DFT results

Calculations on a Pca2_1 ZrO2 (010) slab in vacuum (6 cation layers) (polar axis [001], NH occupying surface O sites at a coverage of 1 per 27 Å² on each face) with r²SCAN+rVV10 (remark: not checked against measurements) yield an in-plane surface stress τ in the direction of the 5.08 Å cell vector (positive in tension) of 2.77 N/m, a surface stress σ_s perpendicular to the 5.08 Å cell vector (negative if compressive) of 3.84 N/m and a shear surface stress along the 5.08 Å cell edge (absolute value) of 3.75 N/m.